MgHg2Be2Te5 in Imm2 was studied in HSE06, where its ΔH_f equals -0.45 eV per atom.